Relaxed structures from a DFT study of Sn on Al's site in InAlP2 (P-4m2)

They can include metastable forms and reference structures, such as a clean host or a free molecule. Learned potentials proposed many of the starting structures, and made any amorphous part.

A periodic cell (Al11In12P24Sn, charge +1), relaxed in r2SCAN:
48
Lattice="-4.0164 -8.0328 -5.6938 4.0164 -8.0328 5.6938 -8.0328 4.0164 5.6938" pbc="T T T"
Al -6.065 -6.029 -2.83
P -2.029 -12.051 -1.559
P -6.01 -4.016 -1.563
P -2.006 -8.129 -1.457
P -6.026 -8.033 -1.549
P -2.006 -3.916 -1.458
In -4.065 -8.038 0.043
In -8.031 -4.067 -0.044
In -4.061 -4.016 0.046
P -0.109 -14.057 1.454
P -7.924 -2.01 1.459
P -4.02 -10.054 1.56
P -0.005 -10.052 1.558
P -8.03 -6.026 1.55
P -4.017 -6.026 1.568
P 0.004 -6.019 1.569
P -4.009 -1.994 1.56
P -0.002 -1.989 1.559
Al -6.029 -10.042 2.839
Al -2.016 -10.036 2.847
Al -10.039 -6.054 2.824
Al -6.028 -6.02 2.85
Sn -10.043 -2.006 2.84
Al -2.005 -6.018 2.853
Al -5.986 -2.004 2.882
Al -2.008 -2.01 2.856
P -6.024 -12.053 4.123
P -6.026 -8.033 4.128
P -1.996 -8.028 4.131
P 1.99 -8.029 4.135
P -6.021 -4.017 4.148
P -2.009 -4.015 4.143
P -6.023 0.008 4.147
In -8.041 -7.985 5.645
In -4.011 -7.986 5.65
In -0.006 -8.031 5.695
In -7.983 -4.011 5.738
In -4.009 -4.011 5.695
In -0.011 -4.016 5.694
In -7.982 0.004 5.738
In -4.015 -0.005 5.699
P -4.019 -6.023 7.241
P -0.01 -6.025 7.236
P -4.017 -2.009 7.245
Al -6.026 -5.993 8.517
Al -2.012 -6.029 8.531
Al -6.016 -2.007 8.541
In -4.02 -4.06 11.335

A periodic cell (Al11In12P24Sn, charge -1), relaxed in r2SCAN:
48
Lattice="-4.0164 -8.0328 -5.6938 4.0164 -8.0328 5.6938 -8.0328 4.0164 5.6938" pbc="T T T"
Al -6.279 -6.046 -2.847
P -2.073 -12.034 -1.61
P -6.045 -4.039 -1.587
P -2.022 -8.06 -1.541
P -6.048 -8.032 -1.536
P -2.038 -3.984 -1.546
In -0.1 -12.066 -0.039
In -4.021 -8.018 0.001
In -7.976 -3.992 0.033
In -4.038 -4.022 -0.01
In -8.016 -8.024 0.063
P -0.523 -14.07 1.39
P -0.067 -10.058 1.505
P -0.015 -6.015 1.519
P -7.555 -1.992 1.478
P -3.836 -2.004 1.534
P 0.055 -1.987 1.52
P -4.059 -10.044 1.558
P -7.983 -6.006 1.599
P -4.015 -6.019 1.565
Sn -10.075 -2.007 2.447
Al -2.047 -10.051 2.831
Al 1.905 -10.055 2.823
Al -10.026 -6.007 2.827
Al -1.995 -6.01 2.833
Al 1.974 -6.024 2.828
Al -6.031 -10.048 2.901
Al -5.987 -6.034 2.906
Al -5.76 -1.994 2.879
Al -1.898 -1.997 2.851
P -2.002 -8.022 4.096
P 1.924 -8.043 4.079
P -2.006 -4.012 4.141
P -6.045 -12.032 4.226
P -6.022 -8.052 4.215
P -5.972 -4.007 4.169
P -5.988 0.001 4.186
In -3.945 -8.037 5.713
In -0.029 -8.029 5.703
In 3.898 -8.033 5.652
In -8.036 -4.004 5.661
In -3.989 -4.032 5.74
In -0.012 -4.03 5.71
In -8.05 0.002 5.663
P -4.095 -6.038 7.283
P -0.221 -6.028 7.251
P -4.016 -2.014 7.288
Al -2.127 -6.014 8.609

A periodic cell (Al11In12P24Sn, atomic moments summing to 0.5 μB), relaxed in r2SCAN with forces of up to 0.20 eV/Å left:
48
Lattice="-4.0164 -8.0328 -5.6938 4.0164 -8.0328 5.6938 -8.0328 4.0164 5.6938" pbc="T T T"
Al -6.165 -6.04 -2.856
P -2.057 -12.043 -1.586
P -6.037 -8.033 -1.552
P -6.02 -4.031 -1.587
P -2.017 -8.107 -1.478
P -2.026 -3.935 -1.477
In -0.058 -12.026 -0.056
In -8.028 -8.031 0.018
In -4.055 -8.031 0.027
In -8.005 -4.045 -0.03
In -4.061 -4.016 0.028
P -0.282 -14.062 1.421
P -0.04 -10.059 1.532
P -0.009 -6.017 1.547
P -7.767 -2.009 1.45
P -3.945 -1.991 1.547
P 0.026 -1.981 1.547
P -4.051 -10.054 1.555
P -8.013 -6.017 1.565
P -4.025 -6.024 1.567
Sn -10.057 -2.004 2.692
Al -2.041 -10.045 2.832
Al 1.95 -10.032 2.824
Al -10.032 -6.029 2.827
Al -2.009 -6.011 2.839
Al 1.994 -6.02 2.833
Al -1.964 -2.002 2.843
Al -6.04 -10.05 2.863
Al -6.017 -6.028 2.872
Al -5.9 -1.997 2.876
P -2.008 -8.026 4.104
P 1.954 -8.033 4.102
P -2.021 -4.009 4.134
P -6.039 -12.049 4.165
P -6.031 -8.044 4.161
P -6.01 -4.012 4.152
P -6.018 0.009 4.16
In 3.951 -8.061 5.636
In -3.99 -8.006 5.667
In -0.025 -8.03 5.684
In -8.008 -4.011 5.707
In -4.01 -4.022 5.708
In -0.024 -4.018 5.691
In -8.016 0.01 5.711
P -0.114 -6.027 7.232
P -4.068 -6.032 7.255
P -4.021 -2.011 7.253
Al -2.074 -6.022 8.555

A periodic cell (Al11In12P24Sn, charge -1), relaxed in r2SCAN:
48
Lattice="-4.0164 -8.0328 -5.6938 4.0164 -8.0328 5.6938 -8.0328 4.0164 5.6938" pbc="T T T"
Al -6.26 -6.047 -2.847
P -2.057 -12.069 -1.608
P -2.011 -4.061 -1.603
P -6.041 -4.045 -1.58
P -2.012 -8.142 -1.477
P -6.033 -8.046 -1.543
In -0.085 -12.056 -0.042
In -4.027 -8.052 0.023
In -4.004 -4.059 -0.047
In -7.977 -3.97 0.04
In -8.004 -8.011 0.059
P -0.496 -14.049 1.399
P -0.048 -10.068 1.52
P 0.001 -6.019 1.518
P -7.551 -1.952 1.474
P -3.821 -2.041 1.514
P 0.064 -1.998 1.509
P -4.056 -10.076 1.569
P -7.98 -5.996 1.599
P -4.005 -6.035 1.558
Sn -10.054 -2.165 2.448
Al -2.038 -10.066 2.831
Al 1.93 -10.089 2.823
Al 1.988 -6.052 2.827
Al -10.021 -6.042 2.832
Al -1.985 -6.019 2.823
Al -1.889 -2.014 2.842
Al -6.028 -10.057 2.905
Al -5.979 -6.032 2.898
Al -5.748 -1.993 2.864
P 1.939 -8.073 4.082
P -1.997 -8.029 4.083
P -1.992 -4.023 4.138
P -6.038 -12.039 4.222
P -6.012 -8.049 4.207
P -5.967 -4.006 4.164
P -5.969 -0.002 4.178
In -8.038 -0.013 5.643
In -0.028 -8.059 5.694
In -3.934 -8.011 5.7
In 3.913 -8.024 5.66
In 0.001 -4.055 5.709
In -8.01 -4.02 5.685
In -3.978 -4.019 5.73
P -0.199 -6.056 7.245
P -4.078 -6.024 7.275
P -4.006 -2.009 7.282
Al -2.11 -6.021 8.6

A periodic cell (Al11In12P24Sn, charge -1), relaxed in r2SCAN:
48
Lattice="-4.0164 -8.0328 -5.6938 4.0164 -8.0328 5.6938 -8.0328 4.0164 5.6938" pbc="T T T"
In -3.991 -8.029 -5.619
Al -5.986 -6.052 -2.85
Al -2.01 -10.245 -2.826
P -6.015 -4.049 -1.571
P -1.982 -12.174 -1.506
P -6.038 -8.053 -1.544
P -2.084 -8.463 -1.42
P -2.082 -3.616 -1.419
In -8.047 -4.073 -0.061
In -4.064 -8.118 0.048
In -0.043 -8.084 -0.008
In -4.064 -3.957 0.043
In -0.053 -3.972 0.007
In 0.033 -12.096 0.071
P -7.904 -2.026 1.366
P -8.057 -6.063 1.53
P -4.011 -6.036 1.521
P -0.005 -6.029 1.502
P 0.085 -14.081 1.641
P -4.049 -10.098 1.611
P 0.009 -10.049 1.574
P -4.017 -1.984 1.609
P 0.013 -2.024 1.594
Al -6.039 -6.045 2.809
Al -1.99 -6.033 2.811
Al 1.991 -6.046 2.841
Al -6.043 -2.007 2.83
Al -6.069 -10.071 2.857
Al -2 -10.06 2.855
Al 1.998 -9.874 2.86
Al -1.991 -2.025 2.863
Sn -9.756 -2.023 3.231
P -6.07 -12.079 4.133
P -6.051 -8.043 4.119
P -1.979 -8.027 4.108
P -6.068 -4.032 4.105
P -2.001 -4.04 4.137
P -6.086 -0.007 4.128
P 2.033 -7.952 4.187
In -4.013 -8.009 5.63
In 0.009 -8.047 5.699
In -4.042 -4.023 5.652
In 0.01 -4.042 5.704
In -4.054 -0.023 5.658
P -4.04 -6.016 7.22
P -4.042 -2.024 7.218
P 0.006 -6.044 7.268
Al -2.033 -6.039 8.524

A periodic cell (Al23In24P48Sn, charge +1), relaxed in r2SCAN:
96
Lattice="0 8.0328 11.3876 8.0328 -12.0491 0 8.0328 12.0491 0" pbc="T T T"
In 8.043 -0.004 0.003
In 12.043 -0.005 0.003
In 8.04 4.021 0
In 12.045 4.021 -0.001
P 7.926 -10.037 1.463
P 8.029 -6.02 1.546
P 4.128 2.01 1.461
P 8.043 2.009 1.544
P 12.041 2.009 1.543
P 4.02 6.028 1.548
P 4.021 -2.012 1.551
P 8.034 -2.007 1.553
P 12.049 -2.008 1.554
P 8.034 6.022 1.551
P 12.05 6.022 1.551
P 8.029 10.036 1.55
Al 6.02 -6.02 2.845
Al 10.04 -5.978 2.82
Al 6.029 -2.013 2.848
Al 10.04 -2.001 2.847
Sn 2.01 2.008 2.839
Al 10.041 2.009 2.849
Al 6.028 6.029 2.845
Al 10.041 6.018 2.843
Al 6.02 10.037 2.848
Al 10.04 9.995 2.822
Al 6.071 2.009 2.874
Al 14.011 2.01 2.872
P 6.026 -4.017 4.141
P 10.043 -4.005 4.145
P 6.033 -0.004 4.143
P 10.043 0.003 4.14
P 14.053 -0.003 4.143
P 6.032 4.022 4.143
P 10.043 4.015 4.137
P 14.054 4.021 4.143
P 6.028 8.032 4.141
P 10.043 8.02 4.143
P 2.01 4.119 4.222
P 10.042 11.947 4.226
In 8.032 -4.011 5.691
In 4.068 -0.008 5.735
In 8.045 0.001 5.699
In 12.041 0.002 5.699
In 4.067 4.029 5.732
In 8.046 4.017 5.696
In 12.04 4.018 5.696
In 16.018 4.029 5.732
In 4.022 8.038 5.691
In 8.033 8.025 5.691
In 12.052 8.025 5.691
In 7.985 12.042 5.735
P 8.03 -2.01 7.243
P 4.015 2.012 7.25
P 8.032 2.009 7.242
P 12.052 2.01 7.242
P 8.036 6.022 7.241
P 12.046 6.022 7.241
P 4.02 10.04 7.243
P 8.034 14.062 7.25
P 8.028 -6.008 7.255
P 4.022 6.04 7.254
P 8.033 10.025 7.251
P 12.05 10.025 7.251
Al 6.025 -2.013 8.541
Al 10.04 -2.008 8.527
Al 6.027 2.016 8.54
Al 10.041 2.017 8.532
Al 2.008 6.02 8.54
Al 6.035 6.023 8.541
Al 10.04 6.023 8.54
Al 14.045 6.022 8.541
Al 6.022 10.037 8.541
Al 10.04 10.037 8.547
Al 6.021 14.065 8.541
Al 10.04 14.061 8.55
P 6.01 0.003 9.823
P 10.044 0.001 9.821
P 2.011 4.019 9.838
P 6.026 4.018 9.837
P 10.043 4.016 9.836
P 14.059 4.018 9.837
P 2.01 8.035 9.827
P 6.044 8.03 9.831
P 10.044 8.029 9.835
P 14.043 8.029 9.831
P 10.043 12.049 9.831
P 6.043 12.052 9.823
In 8.026 0.052 11.341
In 4.028 7.983 11.347
In 4.027 12.1 11.342
In 8.025 20.032 11.348
In 4.02 4.008 11.386
In 8.036 4.027 11.383
In 12.05 4.027 11.384
In 8.033 16.057 11.385

A periodic cell (Al23In24P48Sn, charge -1), relaxed in r2SCAN:
96
Lattice="0 8.0328 11.3876 8.0328 -12.0491 0 8.0328 12.0491 0" pbc="T T T"
In 8.048 -8.044 0.042
In 0.035 0.019 0.082
P 4.158 2.019 1.406
P 8.003 -5.979 1.523
P 3.99 -2.052 1.547
P 8.018 -1.997 1.525
P 12.046 -1.993 1.525
P 8.071 2.015 1.529
P 12.063 2.018 1.548
P 8.023 6 1.527
P 12.042 6.001 1.523
P 3.995 6.055 1.538
P 8.014 9.983 1.536
P 8.091 -10.023 1.629
Al 6.008 -6.014 2.835
Al 9.999 -5.787 2.818
Al 6.009 -2.016 2.829
Al 10.034 -1.904 2.815
Al 6.06 2.011 2.807
Al 10.056 2.009 2.836
Al 14.074 2.013 2.849
Al 10.034 5.908 2.821
Al 6.009 6.024 2.827
Al 10.003 9.794 2.839
Al 6.012 10.025 2.838
Sn 2.242 2.006 3.236
P 6.023 -4.015 4.139
P 10.046 -3.835 4.134
P 5.995 -0.001 4.113
P 10.025 0.046 4.145
P 14.043 -0.013 4.132
P 5.989 4.015 4.122
P 14.037 4.031 4.136
P 10.047 7.839 4.143
P 6.022 8.023 4.14
P 10.027 3.962 4.153
P 1.928 4.491 4.247
P 9.962 11.562 4.268
In 7.991 -7.939 5.706
In 8.044 -4.012 5.679
In 3.972 -0.072 5.663
In 7.999 -0.004 5.676
In 12.039 -0.004 5.685
In 7.998 4.003 5.676
In 12.039 4.022 5.694
In 3.959 4.074 5.666
In 4.007 8.046 5.687
In 8.041 8.024 5.682
In 12.046 8.018 5.689
In 7.989 11.964 5.719
P 8.03 -2.004 7.238
P 3.99 1.996 7.161
P 8.016 1.999 7.229
P 12.037 2.006 7.232
P 8.028 6.006 7.23
P 4.006 10.046 7.25
P 8.044 14.068 7.163
P 8.005 -5.975 7.288
P 12.055 6.022 7.257
P 4.014 6.057 7.261
P 7.999 9.988 7.293
P 12.07 10.004 7.267
Al 10.031 -2.007 8.548
Al 5.992 1.988 8.499
Al 10.024 2.006 8.532
Al 6.022 6.022 8.524
Al 10.034 6.021 8.529
Al 10.04 10.027 8.531
Al 6.041 14.068 8.481
Al 10.037 14.055 8.487
Al 6.036 -2.022 8.557
Al 1.998 6.038 8.55
Al 14.048 6.057 8.578
Al 5.996 10.021 8.567
P 6.044 -0.003 9.83
P 10.029 0.005 9.835
P 2.003 4.002 9.807
P 5.999 4 9.788
P 10.033 4.016 9.823
P 14.054 4.01 9.802
P 6.02 8.001 9.832
P 10.043 8.025 9.832
P 6.037 12.078 9.786
P 10.045 12.051 9.802
P 1.997 8.04 9.852
P 14.092 8.049 9.888
In 8.001 4.034 11.343
In 8.029 12.043 11.348
In 4.031 12.091 11.345
In 4.012 3.996 11.362
In 12.054 4.027 11.363
In 4.016 7.994 11.378
In 8.025 8.042 11.371
In 12.055 8.051 11.38
In 12.057 12.039 11.355
In 8.02 16.037 11.353

A periodic cell (Al23In24P48Sn, atomic moments summing to 0.5 μB), relaxed in r2SCAN:
96
Lattice="0 8.0328 11.3876 8.0328 -12.0491 0 8.0328 12.0491 0" pbc="T T T"
P 4.127 2.012 1.445
P 7.933 -10.037 1.464
P 8.028 -6.007 1.539
P 4.008 -2.032 1.546
P 8.027 -2.002 1.54
P 12.048 -2.002 1.539
P 8.047 2.01 1.534
P 12.032 2.011 1.536
P 4.011 6.041 1.541
P 8.028 6.011 1.536
P 12.047 6.012 1.535
P 8.03 10.014 1.546
Al 6.019 -6.022 2.834
Al 10.034 -5.89 2.834
Al 6.019 -2.015 2.837
Al 10.037 -1.955 2.833
Al 6.054 2.007 2.838
Al 10.037 2.007 2.838
Al 14.023 2.007 2.842
Al 6.02 6.026 2.834
Al 10.037 5.965 2.83
Al 10.032 9.901 2.843
Al 6.018 10.033 2.84
Sn 2.02 2.008 2.97
P 6.024 -4.02 4.136
P 10.042 -3.921 4.143
P 6.018 -0.004 4.131
P 10.038 0.023 4.141
P 14.056 -0.005 4.133
P 6.019 4.017 4.13
P 10.038 3.989 4.138
P 14.057 4.019 4.13
P 10.042 7.929 4.145
P 6.024 8.028 4.138
P 2.004 4.304 4.25
P 10.032 11.759 4.255
In 8.033 -4.009 5.687
In 4.038 -0.047 5.718
In 8.027 0 5.686
In 12.046 0.001 5.687
In 8.029 4.012 5.681
In 12.047 4.015 5.681
In 4.04 4.063 5.716
In 16.036 4.066 5.715
In 4.016 8.041 5.689
In 8.033 8.019 5.689
In 12.05 8.019 5.688
In 7.998 12.003 5.724
P 8.028 -2.005 7.24
P 4.003 2.009 7.206
P 8.026 2.008 7.231
P 12.049 2.011 7.231
P 8.031 6.012 7.236
P 12.044 6.013 7.237
P 4.013 10.045 7.242
P 8.039 14.064 7.207
P 8.015 -5.994 7.267
P 4.026 6.054 7.268
P 8.014 10.006 7.268
P 12.059 10.006 7.265
Al 6.03 -2.019 8.549
Al 10.035 -2.006 8.532
Al 6.008 2.012 8.513
Al 10.036 2.014 8.524
Al 2.002 6.026 8.54
Al 6.034 6.026 8.541
Al 10.037 6.019 8.531
Al 14.038 6.029 8.544
Al 10.036 10.03 8.54
Al 6.032 14.066 8.511
Al 10.037 14.056 8.518
Al 6.008 10.031 8.55
P 6.014 0.01 9.808
P 10.038 0.007 9.819
P 2.007 4.01 9.822
P 6.02 4.011 9.819
P 10.04 4.015 9.827
P 14.058 4.013 9.82
P 2.004 8.035 9.831
P 6.03 8.021 9.833
P 10.039 8.024 9.831
P 14.05 8.025 9.838
P 10.04 12.049 9.816
P 6.034 12.064 9.805
In 4.024 12.09 11.349
In 8.023 0.037 11.356
In 4.017 4.002 11.372
In 8.025 4.026 11.37
In 12.052 4.026 11.373
In 4.017 7.991 11.365
In 8.032 8.035 11.381
In 12.046 8.035 11.381
In 8.03 12.047 11.367
In 12.049 12.047 11.367
In 8.028 16.05 11.372
In 8.029 20.044 11.374

A periodic cell (Al11In12P24Sn, charge -1), relaxed in r2SCAN:
48
Lattice="-4.0164 -8.0328 -5.6938 4.0164 -8.0328 5.6938 -8.0328 4.0164 5.6938" pbc="T T T"
Al -6.257 -6.053 -2.864
P -2.048 -12.006 -1.604
P -1.991 -7.975 -1.594
P -6.026 -4.037 -1.608
P -6.038 -8.024 -1.534
P -2.031 -3.887 -1.456
In -0.076 -12.086 -0.027
In -4.017 -12.036 0.005
In -3.989 -7.985 -0.035
In -7.962 -4.034 0.001
In -4.059 -3.983 0.026
In 0.007 -3.993 0.011
In -8.012 -8.035 0.05
P -0.477 -14.105 1.4
P -0.05 -10.056 1.497
P -4.043 -10.012 1.537
P 0.002 -6.011 1.529
P -7.549 -2.047 1.453
P 0.074 -1.973 1.547
P -7.974 -6.02 1.59
P -4.005 -6.008 1.561
P -3.85 -1.965 1.558
Sn -10.048 -1.828 2.466
Al -2.034 -10.041 2.819
Al 1.92 -10.025 2.829
Al -10.003 -5.968 2.838
Al -1.986 -6.003 2.833
Al 1.993 -5.998 2.832
Al -6.017 -10.044 2.882
Al -5.978 -6.038 2.896
Al -5.781 -2.004 2.89
Al -1.897 -1.983 2.855
P -1.994 -8.019 4.093
P 1.948 -8.014 4.08
P -2 -4.005 4.139
P -6.031 -12.037 4.204
P -6.015 -8.055 4.202
P -5.968 -4.018 4.172
P -5.996 0.003 4.182
In 3.922 -8.05 5.645
In -3.945 -8.07 5.706
In -0.013 -8.01 5.694
In -8.032 -3.994 5.658
In -3.985 -4.047 5.739
P -0.2 -6.007 7.238
P -4.087 -6.062 7.275
P -4.007 -2.021 7.279
Al -2.113 -6.016 8.593

A periodic cell (Al11In12P24Sn, charge -1), relaxed in r2SCAN with forces of up to 0.13 eV/Å left:
48
Lattice="-4.0164 -8.0328 -5.6938 4.0164 -8.0328 5.6938 -8.0328 4.0164 5.6938" pbc="T T T"
In -3.968 -7.986 -5.613
Al -5.954 -6.011 -2.855
P -5.999 -4.008 -1.577
P -1.963 -12.122 -1.501
P -6.02 -8.012 -1.544
P -2.073 -8.402 -1.428
P -2.077 -3.576 -1.419
In -8.029 -4.035 -0.069
In -3.992 -12.037 0.01
In -4.049 -8.08 0.048
In -0.033 -8.034 -0.013
In -4.056 -3.918 0.047
In -0.044 -3.933 0.002
P -7.875 -1.984 1.35
P -8.04 -6.022 1.525
P -3.996 -5.997 1.523
P 0.013 -5.983 1.505
P 0.123 -14.037 1.649
P -4.03 -10.058 1.61
P 0.027 -9.999 1.571
P 0.033 -1.986 1.592
P -3.996 -1.944 1.61
Al -6.024 -6.005 2.81
Al -1.973 -5.992 2.811
Al -6.025 -1.969 2.826
Al -6.051 -10.032 2.854
Al -1.98 -10.016 2.854
Al 2.015 -9.832 2.859
Al -10.024 -6.179 2.868
Al -1.97 -1.985 2.863
Sn -9.689 -1.973 3.242
P -6.053 -12.041 4.13
P -6.033 -8.004 4.117
P -1.959 -7.985 4.109
P -6.052 -3.991 4.106
P -1.986 -4 4.137
P -6.078 0.03 4.126
P 2.055 -7.906 4.185
In -3.993 -7.965 5.624
In 0.032 -8.008 5.698
In -4.026 -3.984 5.653
In -4.042 0.017 5.654
In -7.978 -8.035 5.769
P -4.021 -5.978 7.221
P -4.024 -1.983 7.216
P 0.03 -6.005 7.267
Al -2.012 -6.002 8.522
Al -6.022 -1.979 8.536

A periodic cell (Al11In12P24Sn, charge -1), relaxed in r2SCAN with forces of up to 0.13 eV/Å left:
48
Lattice="-4.0164 -8.0328 -5.6938 4.0164 -8.0328 5.6938 -8.0328 4.0164 5.6938" pbc="T T T"
Al -6.018 -6.031 -2.908
Sn -2.797 -6.051 -2.299
P -1.97 -12.11 -1.657
P -5.934 -8.055 -1.616
P -5.978 -4.025 -1.58
P -1.88 -8.35 -1.497
P -1.892 -3.76 -1.493
In -3.941 -12.076 -0.054
In -3.937 -8.092 -0.018
In -7.97 -3.972 0.023
In -3.953 -3.986 -0.018
P -0.188 -14.071 1.26
P -3.975 -10.097 1.531
P 0.052 -10.095 1.515
P -7.941 -6.072 1.477
P 0.051 -6.054 1.475
P -3.933 -6.041 1.505
P -3.989 -1.989 1.54
P 0.066 -1.997 1.513
P -8.09 -2.031 1.621
Al -9.953 -6.136 2.75
Al -5.981 -10.082 2.811
Al -1.962 -10.07 2.814
Al -5.942 -6.054 2.792
Al -1.944 -6.059 2.802
Al -6.033 -2.014 2.786
Al -1.955 -2.019 2.79
P 2.03 -8.024 4.047
P -5.957 -12.077 4.105
P -5.941 -8.059 4.082
P -1.967 -8.063 4.105
P -5.941 -4.041 4.08
P -1.92 -4.035 4.067
P -5.957 -0.007 4.099
In -7.986 -8 5.556
In 0.054 -8.05 5.644
In -3.925 -4.035 5.611
In -3.926 -0.03 5.61
In -3.964 -8.124 5.717
In -7.911 -4.079 5.664
In -7.924 0.015 5.679
P -3.966 -6.023 7.169
P 0.001 -6.043 7.197
P -3.952 -2.034 7.177
Al -5.964 -5.966 8.454
Al -1.985 -6.035 8.494
Al -5.97 -2.038 8.457
In -3.987 -4.087 11.261

A periodic cell (Al11In12P24Sn, charge +1), relaxed in HSE06:
48
Lattice="-4.0164 -8.0328 -5.6938 4.0164 -8.0328 5.6938 -8.0328 4.0164 5.6938" pbc="T T T"
Al -6.064 -6.031 -2.835
P -2.023 -12.051 -1.557
P -6.013 -4.021 -1.56
P -2.006 -8.118 -1.467
P -6.025 -8.032 -1.547
P -2.006 -3.928 -1.467
In -4.059 -8.036 0.042
In -8.031 -4.058 -0.038
In -4.056 -4.011 0.043
P -0.093 -14.058 1.463
P -8.032 -6.022 1.547
P -7.938 -2.006 1.468
P -4.022 -10.052 1.557
P -0.003 -10.051 1.553
P -4.016 -6.021 1.561
P 0.001 -6.019 1.561
P -4.008 -1.994 1.556
P 0 -1.992 1.555
Al -6.03 -10.044 2.842
Al -2.014 -10.039 2.846
Al -10.039 -6.053 2.827
Al -6.027 -6.021 2.848
Sn -10.041 -2.007 2.844
Al -2.005 -6.018 2.855
Al -5.988 -2.005 2.876
Al -2.005 -2.009 2.856
P -6.027 -12.053 4.132
P -6.028 -8.033 4.132
P -1.997 -8.031 4.133
P 1.994 -8.03 4.136
P -6.025 -4.017 4.148
P -2.01 -4.014 4.146
P -6.023 0.005 4.147
In -8.04 -7.991 5.651
In -4.011 -7.99 5.652
In -0.002 -8.03 5.695
In -7.987 -4.012 5.735
In -4.011 -4.011 5.696
In -0.007 -4.016 5.695
In -7.985 0.005 5.734
In -4.015 -0.004 5.699
P -4.022 -6.026 7.237
P -0.014 -6.025 7.235
P -4.019 -2.008 7.242
Al -6.026 -5.995 8.52
Al -2.015 -6.028 8.533
Al -6.019 -2.007 8.542
In -4.022 -4.057 11.343

A periodic cell (Al11In12P24Sn, net moment 1 μB), relaxed in HSE06:
48
Lattice="-4.0164 -8.0328 -5.6938 4.0164 -8.0328 5.6938 -8.0328 4.0164 5.6938" pbc="T T T"
Al -6.167 -6.041 -2.864
P -2.05 -12.047 -1.583
P -6.03 -4.036 -1.583
P -2.015 -8.104 -1.481
P -6.04 -8.028 -1.545
P -2.024 -3.934 -1.476
In -0.058 -12.034 -0.044
In -8.034 -8.031 0.018
In -4.049 -8.032 0.022
In -8.009 -4.038 -0.024
In -4.059 -4.008 0.02
P -0.294 -14.067 1.418
P -7.759 -2.006 1.445
P -0.032 -10.06 1.534
P -0.01 -6.016 1.536
P -3.936 -1.993 1.545
P 0.026 -1.983 1.545
P -4.048 -10.052 1.554
P -8.02 -6.017 1.56
P -4.026 -6.019 1.553
Sn -10.057 -2.001 2.694
Al -2.035 -10.048 2.835
Al 1.957 -10.031 2.832
Al -10.035 -6.03 2.834
Al -2.009 -6.012 2.835
Al 1.991 -6.023 2.835
Al -1.961 -2 2.85
Al -6.04 -10.049 2.865
Al -6.019 -6.025 2.866
Al -5.898 -1.999 2.864
P -2.005 -8.025 4.106
P 1.957 -8.032 4.109
P -2.017 -4.012 4.139
P -6.043 -12.05 4.167
P -6.035 -8.039 4.164
P -6.014 -4.011 4.153
P -6.022 0.002 4.159
In 3.953 -8.058 5.645
In -3.987 -8.012 5.666
In -0.024 -8.031 5.69
In -8.013 -4.016 5.71
In -4.013 -4.019 5.707
In -0.018 -4.019 5.693
In -8.016 0.014 5.711
P -4.067 -6.032 7.246
P -0.12 -6.025 7.229
P -4.024 -2.009 7.253
Al -2.077 -6.025 8.555

A periodic cell (Al11In12P24Sn, charge -1), relaxed in HSE06:
48
Lattice="-4.0164 -8.0328 -5.6938 4.0164 -8.0328 5.6938 -8.0328 4.0164 5.6938" pbc="T T T"
Al -6.283 -6.049 -2.85
P -2.07 -12.035 -1.605
P -6.039 -4.042 -1.587
P -6.041 -8.036 -1.53
P -2.019 -8.048 -1.531
P -2.035 -3.995 -1.536
In -0.097 -12.066 -0.037
In -4.02 -8.023 0.003
In -7.973 -3.992 0.028
In -4.038 -4.017 -0.009
In -0.018 -4.009 -0.02
In -8.019 -8.021 0.053
P -0.527 -14.069 1.387
P -0.063 -10.063 1.509
P -0.012 -6.018 1.515
P -7.55 -1.993 1.473
P -3.833 -2 1.531
P 0.067 -1.982 1.522
P -4.063 -10.046 1.555
P -7.988 -6.006 1.588
P -4.018 -6.02 1.555
Sn -10.072 -2.006 2.439
Al -2.048 -10.051 2.833
Al 1.908 -10.063 2.833
Al -10.021 -5.999 2.842
Al -1.998 -6.006 2.83
Al 1.978 -6.025 2.83
Al -1.893 -1.998 2.849
Al -6.034 -10.051 2.905
Al -5.992 -6.036 2.902
Al -5.759 -1.993 2.879
P -2.005 -8.017 4.096
P 1.928 -8.045 4.083
P -2.007 -4.009 4.148
P -6.043 -12.035 4.235
P -6.024 -8.052 4.217
P -5.981 -4.009 4.171
P -6 0.005 4.189
In -3.949 -8.039 5.71
In -0.03 -8.028 5.699
In 3.902 -8.032 5.655
In -8.036 -4.014 5.669
In -3.995 -4.031 5.735
In -0.012 -4.028 5.709
P -0.225 -6.028 7.243
P -4.101 -6.038 7.273
P -4.014 -2.011 7.276
Al -2.132 -6.011 8.605

A periodic cell (Al11In12P24Sn, net moment 1 μB), relaxed in HSE06:
48
Lattice="-4.0164 -8.0328 -5.6938 4.0164 -8.0328 5.6938 -8.0328 4.0164 5.6938" pbc="T T T"
Al -6.051 -6.026 -2.856
Sn -2.015 -6.02 -2.712
P -2.019 -12.101 -1.551
P -6.016 -8.03 -1.556
P -6.014 -4.025 -1.56
P -2.006 -8.292 -1.443
P -2.005 -3.754 -1.435
In -4.04 -8.068 0.032
In -8.03 -4.045 -0.028
In -4.042 -3.976 0.033
In 0.026 -3.974 0.037
P -0.089 -14.058 1.465
P -8.024 -6.034 1.536
P -4.004 -6.022 1.528
P 0 -6.026 1.515
P -7.954 -2.004 1.464
P -4.033 -10.067 1.569
P 0.008 -10.061 1.566
P -4.018 -1.978 1.571
P 0.017 -1.98 1.575
Al -6.044 -10.05 2.843
Al -2.01 -10.044 2.846
Al -10.025 -6.125 2.843
Al -6.015 -6.027 2.83
Al -1.994 -6.022 2.827
Al -1.998 -2.006 2.849
Al -6.014 -1.997 2.856
P -6.034 -12.052 4.139
P -6.024 -8.035 4.128
P -1.998 -8.026 4.122
P 1.992 -7.978 4.14
P -6.023 -4.018 4.13
P -2.003 -4.019 4.131
P -6.036 0.009 4.144
In -8.034 -8.008 5.664
In -4.01 -8.001 5.661
In -0.005 -8.026 5.689
In -7.999 -4.053 5.718
In -4.009 -4.015 5.675
In -0.002 -4.022 5.69
In -4.011 -0.003 5.677
P -4.026 -6.014 7.231
P -0.023 -6.025 7.24
P -4.022 -2.01 7.219
Al -2.025 -6.023 8.533
Al -6.024 -5.925 8.539
Al -6.028 -2.007 8.524
In -4.027 -4.041 11.361
